formula & system & method & remark & result \\
\hline
Er-substituted polar orthorhombic HfO2 with Er on 6.25% of cation sites and 1.56% of the O sites vacant to compensate it & stress-free, one quasi-random Hf30Er2O63 cell, lowest unconstrained path found for polarization reversal in 32 formula units & r²SCAN & not checked against measurements & switching barrier 56.1 meV per formula unit \\
polar orthorhombic (Pca21) Hf0.5Zr0.5O2 & stress-free, one quasi-random Hf16Zr16O64 cell, uniform polarization reversal through the tetragonal structure & r²SCAN & not checked against measurements & switching barrier 61.1 meV per formula unit; spontaneous polarization (half the charge switched along c) 52.0 μC/cm² \\
polar orthorhombic (Pca21) ZrO2 with Y on 6.25% of the cation sites and compensating vacancies on 1.56% of the O sites, with the dopants filling adjacent cation planes in turn, normal to the polar phase's b axis & stress-free, Zr30Y2O63 cell, lowest unconstrained path found for polarization reversal in 32 formula units & r²SCAN+rVV10 & not checked against measurements & switching barrier 20.8 meV per formula unit \\
polar orthorhombic (Pca21) HfO2 with Al on 12.5% of the cation sites and F on 6.25% of the anion sites & stress-free, one quasi-random Hf28Al4O60F4 cell, uniform polarization reversal through the tetragonal structure & r²SCAN+rVV10 & not checked against measurements; a more distorted form of the stress-free polar phase is lower; the tetragonal structure is distorted & switching barrier 46.9 meV per formula unit; energy of the reversed state relative to the start, with the dopants left in place 31.4 meV per formula unit; spontaneous polarization (half the charge switched along c) 40.1 μC/cm² \\
Ca-substituted polar orthorhombic Hf0.5Zr0.5O2 with Ca on 3.12% of cation sites and 1.56% of the O sites vacant to compensate it & (001) film at +1% biaxial strain, one quasi-random Zr16Hf15CaO63 cell, lowest unconstrained path found for polarization reversal in 32 formula units & PBEsol & not checked against measurements; the path passes a structure below both polar states & switching barrier 25.0 meV per formula unit \\
polar orthorhombic (Pca21) HfO2 with Co on 3.12% of the cation sites and compensating vacancies on 1.56% of the O sites & stress-free, one quasi-random Hf31CoO63 cell, uniform polarization reversal with oxygen crossing the cation planes, through Pbcm & PBEsol & not checked against measurements & switching barrier 159.0 meV per formula unit; energy of the reversed state relative to the start, with the dopants left in place 0.0 meV per formula unit; spontaneous polarization (half the charge switched along c) 66.8 μC/cm² \\
Hf0.5Zr0.5O2:Si (Pca2₁, Si on 6.25% of cation sites) & (111) film at 0% biaxial strain, one quasi-random Hf15Zr15Si2O64 cell, uniform polarization reversal through the tetragonal structure & HSE06 on r²SCAN+rVV10 geometries & not checked against measurements; the tetragonal structure is distorted & switching barrier 20.4 meV per formula unit \\
wurtzite GaN with Zn on 16.7% of the cation sites and Zr on 16.7% of the cation sites & stress-free, one quasi-random Ga32Zn8Zr8N48 cell, uniform polarization reversal through the layered hexagonal structure & LDA & not checked against measurements & switching barrier 269.6 meV per formula unit; energy of the reversed state relative to the start, with the dopants left in place -4.7 meV per formula unit; spontaneous polarization (half the charge switched along c) 123.2 μC/cm² \\
orthorhombic Pca2_1 Hf0.5Zr0.5O2:Al (6.25% of cation sites) with compensating vacancies on 1.56% and additional uncompensated vacancies on 3.12% of the O sites & stress-free, one quasi-random Hf15Zr15Al2O61 cell, uniform polarization reversal with oxygen crossing the cation planes, through Pbcm & HSE06 on r²SCAN+rVV10 geometries & not checked against measurements & switching barrier 169.9 meV per formula unit \\
lanthanum-doped wurtzite AlN (4.17% of cation sites) & stress-free, one quasi-random Al46La2N48 cell, uniform polarization reversal through the layered hexagonal structure & LDA & not checked against measurements & switching barrier 225.8 meV per formula unit; energy of the reversed state relative to the start, with the dopants left in place 0.0 meV per formula unit; spontaneous polarization (half the charge switched along c) 132.6 μC/cm² \\
wurtzite AlN alloyed with Be at 8.33% of the metal sites and O at 8.33% of the non-metal sites & stress-free, one quasi-random Al44Be4N44O4 cell, lowest unconstrained path found for polarization reversal in 48 formula units & r²SCAN & not checked against measurements & switching barrier 79.3 meV per formula unit \\
Hf0.5Zr0.5O2:Ti (Pca2₁, Ti on 6.25% of cation sites) & (001) film at +2% biaxial strain, one quasi-random Hf15Zr15Ti2O64 cell, uniform polarization reversal with the polar and spacer layers swapping roles & r²SCAN+rVV10 & not checked against measurements; the path passes a structure below both polar states & switching barrier 8.0 meV per formula unit \\
Hf0.5Zr0.5O2 doped with 12.5% Mo (cation-site basis) in the polar orthorhombic Pca2_1 phase, with 6.25% cation vacancies (cation-site basis) as charge compensation & stress-free, one quasi-random Zr14Hf12Mo4O64 cell, uniform polarization reversal with oxygen crossing the cation planes, through Pbcm & r²SCAN & not checked against measurements & switching barrier 187.6 meV per formula unit; energy of the reversed state relative to the start, with the dopants left in place 1.2 meV per formula unit; spontaneous polarization (half the charge switched along c) 86.3 μC/cm² \\
polar orthorhombic HfO2 (space group Pca2_1) with 12.5% of the cations replaced by In and 12.5% by Nb & stress-free, one quasi-random Hf24In4Nb4O64 cell, lowest unconstrained path found for polarization reversal in 32 formula units & HSE06 on r²SCAN+rVV10 geometries & not checked against measurements; the saddle is unconfirmed & switching barrier 8.4 meV per formula unit \\
Hf0.5Zr0.5O2:Ge (Pca2₁, Ge on 6.25% of cation sites) & (001) film at -1% biaxial strain, one quasi-random Hf15Zr15Ge2O64 cell, uniform polarization reversal with the polar and spacer layers swapping roles & HSE06 on r²SCAN+rVV10 geometries & not checked against measurements & switching barrier 33.9 meV per formula unit \\
polar orthorhombic (Pca21) HfO2 with Si on 3.12% of the cation sites and uncompensated vacancies on 3.12% of the O sites & stress-free, one quasi-random Hf31SiO62 cell, uniform polarization reversal with oxygen crossing the cation planes, through Pbcm & HSE06 on r²SCAN+rVV10 geometries & not checked against measurements & switching barrier 194.2 meV per formula unit \\
orthorhombic Pca2_1 ZrO2:Al (6.25% of cation sites) with compensating vacancies on 1.56% and additional uncompensated vacancies on 1.56% of the O sites & stress-free, one quasi-random Zr30Al2O62 cell, uniform polarization reversal with oxygen crossing the cation planes, through Pbcm & LDA & not checked against measurements & switching barrier 123.4 meV per formula unit; energy of the reversed state relative to the start, with the dopants left in place 35.1 meV per formula unit; spontaneous polarization (half the charge switched along c) 70.3 μC/cm² \\
lanthanum-doped wurtzite AlN (16.7% of cation sites) & (0001) film at -2% biaxial strain, one quasi-random Al40La8N48 cell, uniform polarization reversal through the layered hexagonal structure & r²SCAN+rVV10 & not checked against measurements & switching barrier 481.3 meV per formula unit; energy of the reversed state relative to the start, with the dopants left in place 10.9 meV per formula unit; spontaneous polarization (half the charge switched along c) 131.3 μC/cm² \\
Pca2_1 HfO2:(Y,Sc) with 6.25% Y and 6.25% Sc on the cation sublattice and 3.12% charge-compensating V_O on the O sublattice & stress-free, one quasi-random Hf28Y2Sc2O62 cell, uniform polarization reversal with the polar and spacer layers swapping roles & LDA & not checked against measurements & switching barrier 39.2 meV per formula unit; energy of the reversed state relative to the start, with the dopants left in place 19.4 meV per formula unit; spontaneous polarization (half the charge switched along c) 46.8 μC/cm² \\
Al-substituted polar orthorhombic HfO2 with Al on 6.25% of cation sites and 1.56% of the O sites vacant to compensate it & (111) film at 0% biaxial strain, one quasi-random Hf30Al2O63 cell, lowest unconstrained path found for polarization reversal in 32 formula units & HSE06 on r²SCAN+rVV10 geometries & not checked against measurements & switching barrier 37.6 meV per formula unit \\
Ca-substituted polar orthorhombic ZrO2 with Ca on 3.12% of cation sites and 1.56% of the O sites vacant to compensate it & (001) film at 0% biaxial strain, one quasi-random Zr31CaO63 cell, lowest unconstrained path found for polarization reversal in 32 formula units & r²SCAN & not checked against measurements & switching barrier 28.3 meV per formula unit \\
Y-substituted polar orthorhombic Hf0.5Zr0.5O2 with Y on 6.25% of cation sites and 1.56% of the O sites vacant to compensate it & (111) film at -3% biaxial strain, one quasi-random Hf15Zr15Y2O63 cell, uniform polarization reversal with oxygen crossing the cation planes, through Pbcm & LDA & not checked against measurements & switching barrier 122.9 meV per formula unit; energy of the reversed state relative to the start, with the dopants left in place 12.3 meV per formula unit; spontaneous polarization (half the charge switched along c) 66.4 μC/cm² \\
Si-doped, O-deficient polar orthorhombic Pca2_1 Hf0.5Zr0.5O2 with Si on 6.25% of cation sites and uncompensated vacancies on 3.12% of O sites & stress-free, one quasi-random Hf15Zr15Si2O62 cell, uniform polarization reversal with oxygen crossing the cation planes, through Pbcm & r²SCAN+rVV10 & not checked against measurements; the polar phase is strongly distorted & switching barrier 186.9 meV per formula unit; energy of the reversed state relative to the start, with the dopants left in place 27.6 meV per formula unit; spontaneous polarization (half the charge switched along c) 78.3 μC/cm² \\
scandium-doped wurtzite AlN (45.8% of cation sites) & stress-free, one quasi-random Al26Sc22N48 cell, lowest unconstrained path found for polarization reversal in 48 formula units & r²SCAN+rVV10 & not checked against measurements; the saddle is unconfirmed & switching barrier 21.0 meV per formula unit \\
wurtzite GaN with In on 33.3% of the cation sites & (0001) film at +3% biaxial strain, one quasi-random Ga32In16N48 cell, lowest unconstrained path found for polarization reversal in 48 formula units & PBEsol & not checked against measurements & switching barrier 89.8 meV per formula unit \\
La-substituted polar orthorhombic Hf0.5Zr0.5O2 with La on 6.25% of cation sites and 1.56% of the O sites vacant to compensate it & (001) film at -1% biaxial strain, one quasi-random Hf15Zr15La2O63 cell, uniform polarization reversal through the tetragonal structure & r²SCAN+rVV10 & not checked against measurements; the tetragonal structure is distorted & switching barrier 62.2 meV per formula unit; energy of the reversed state relative to the start, with the dopants left in place 45.3 meV per formula unit; spontaneous polarization (half the charge switched along c) 49.2 μC/cm² \\
polar orthorhombic Hf0.25Zr0.75O2 (S.G. 29, Pca21), 4.69% O site vacancies, uncompensated & stress-free, one quasi-random Zr24Hf8O61 cell, uniform polarization reversal with oxygen crossing the cation planes, through Pbcm & LDA & not checked against measurements & switching barrier 96.9 meV per formula unit; energy of the reversed state relative to the start, with the dopants left in place 3.1 meV per formula unit; spontaneous polarization (half the charge switched along c) 62.8 μC/cm² \\
ZrO2:Ti (Pca2₁, Ti on 6.25% of cation sites) & (001) film at -3% biaxial strain, one quasi-random Zr30Ti2O64 cell, lowest unconstrained path found for polarization reversal in 32 formula units & r²SCAN+rVV10 & not checked against measurements; the path passes a structure below both polar states & switching barrier 22.1 meV per formula unit \\
Pca2_1 ZrO2:(Al,Gd) with 3.12% Al and 3.12% Gd on the cation sublattice and 1.56% charge-compensating V_O on the O sublattice & stress-free, one quasi-random Zr30AlGdO63 cell, uniform polarization reversal through the tetragonal structure & PBEsol & not checked against measurements & switching barrier 21.2 meV per formula unit; energy of the reversed state relative to the start, with the dopants left in place 8.6 meV per formula unit; spontaneous polarization (half the charge switched along c) 45.1 μC/cm² \\
Pca2_1 ZrO2:(Y,Sc) with 3.12% Y and 3.12% Sc on the cation sublattice and 1.56% charge-compensating V_O on the O sublattice & stress-free, one quasi-random Zr30YScO63 cell, uniform polarization reversal with the polar and spacer layers swapping roles & r²SCAN+rVV10 & not checked against measurements & switching barrier 35.7 meV per formula unit; energy of the reversed state relative to the start, with the dopants left in place 17.3 meV per formula unit; spontaneous polarization (half the charge switched along c) 48.7 μC/cm² \\
polar orthorhombic HfO2 (space group Pca2_1) with compensating V_O on 1.56% of O sites and Y on 6.25% of cation sites, the dopants filling adjacent cation planes normal to the b axis in turn & stress-free, Hf30Y2O63 cell, uniform polarization reversal with oxygen crossing the cation planes, through Pbcm & PBEsol & not checked against measurements & switching barrier 167.5 meV per formula unit; energy of the reversed state relative to the start, with the dopants left in place -0.1 meV per formula unit; spontaneous polarization (half the charge switched along c) 66.9 μC/cm² \\
polar orthorhombic (Pca21) HfO2 with La on 6.25% of the cation sites and F on 3.12% of the anion sites & stress-free, one quasi-random Hf30La2O62F2 cell, uniform polarization reversal through the tetragonal structure & PBEsol & not checked against measurements; the tetragonal structure is distorted & switching barrier 63.4 meV per formula unit; energy of the reversed state relative to the start, with the dopants left in place 12.7 meV per formula unit; spontaneous polarization (half the charge switched along c) 48.7 μC/cm² \\